Computed values

When initially clean monoclinic HfO₂(1̄11) with 5.3 × 10¹⁴ O atoms per cm² replaced, each by 2 Cl atoms (A = 1.31 nm² per surface cell) is calculated with r²SCAN+rVV10 (remark: a rebuilt layer, which a real surface needn't reach), the change in vacuum level on surface modification, aligned to the potential in the slab interior is 2.25 eV.